Calculated properties

Mg₃Si₄O₁₂ (Cc) / HSE06, without spin-orbit coupling / calculated photodiode E_g: 5.52 eV
AgTmSe₂ (P2₁2₁2₁) / HSE06, without spin-orbit coupling (remark: 4f levels left out) / calculated photodiode E_g: 2.05 eV
Ba₃SiO (Pnma) / HSE06, with r²SCAN's spin-orbit correction / calculated photodiode E_g: 0.65 eV
NaCl-type barium polonide / HSE06, with r²SCAN's spin-orbit correction / calculated photodiode E_g: 1.34 eV
alpha-diterbium trisulfide, wavelength: 950, thickness: 2000, diameter: 20, bias: 3, gap: HSE06, bands: semilocal / HSE06, without spin-orbit coupling (remark: 4f levels left out) / calculated photodiode E_g: 1.15 eV
hexagonal YGaO3 (P63cm) / HSE06, with r²SCAN's spin-orbit correction / calculated photodiode E_g: 4.76 eV
NiRaS₂ (Cmcm), wavelength: 430, thickness: 400, diameter: 20, bias: 0.8, gap: HSE06, bands: semilocal, electron mobility: 26 / HSE06, with r²SCAN's spin-orbit correction (remark: with an input set by hand) / calculated photodiode E_g: 1.73 eV
Ba3Hf2O7 (I4/mmm) / HSE06, with r²SCAN's spin-orbit correction / calculated photodiode E_g: 5.14 eV
SnZrTe₄ (Cmc2₁), wavelength: 620, thickness: 100, diameter: 5, bias: 1.2, gap: HSE06, bands: hse06 / HSE06, with r²SCAN's spin-orbit correction / calculated photodiode E_g: 0.52 eV
MoHg₃O₆ (P-1) / HSE06, with r²SCAN's spin-orbit correction / calculated photodiode E_g: 2.43 eV
spinel zinc indate / HSE06, with r²SCAN's spin-orbit correction / calculated photodiode E_g: 2.95 eV
LaSeI (R-3m) / HSE06, with r²SCAN's spin-orbit correction / calculated photodiode E_g: 3.26 eV
Hf₇CeO₁₆ (P1) / HSE06, with r²SCAN's spin-orbit correction / calculated photodiode E_g: 3.74 eV
Hg₆Sb₅Br₇ (Pa-3) / HSE06, with r²SCAN's spin-orbit correction / calculated photodiode E_g: 1.93 eV
germanium(IV) selenide (GeSe₂) (Fdd2), wavelength: 470, thickness: 400, diameter: 20, bias: 0.8, gap: G0W0, bands: semilocal / G0W0@r²SCAN, with r²SCAN's spin-orbit correction / calculated photodiode E_g: 3.00 eV
ordered Cd₀.₂Zn₀.₈Se (I-4m2) / HSE06, with r²SCAN's spin-orbit correction / calculated photodiode E_g: 1.94 eV
magnesium germanium diarsenide (MgGeAs₂) (I-42d), wavelength: 940, thickness: 600, diameter: 5, bias: 1.2, gap: HSE06, bands: hse06, shift: -0.18 / HSE06, with r²SCAN's spin-orbit correction and a shift set by hand (remark: with an input set by hand) / calculated photodiode E_g: 1.28 eV
IrKS₂ (R-3m) / HSE06, with r²SCAN's spin-orbit correction / calculated photodiode E_g: 2.35 eV
CdSiN₂ (Pna2₁) / HSE06, with r²SCAN's spin-orbit correction / calculated photodiode E_g: 2.81 eV
chalcopyrite silver aluminium diselenide (I-42d) / HSE06, with r²SCAN's spin-orbit correction / calculated photodiode E_g: 2.26 eV
KSbP2Se6 (P21), wavelength: 355, thickness: 2000, diameter: 80, bias: 5, gap: HSE06, bands: semilocal / HSE06, with r²SCAN's spin-orbit correction / calculated photodiode E_g: 2.36 eV
Au₂BaGeS₄ (I222) / HSE06, with r²SCAN's spin-orbit correction / calculated photodiode E_g: 1.49 eV
ScIn3S6 (R3) / HSE06, with r²SCAN's spin-orbit correction / calculated photodiode E_g: 2.30 eV
FeSbSe (P2₁/c) / HSE06, with r²SCAN's spin-orbit correction / calculated photodiode E_g: 1.18 eV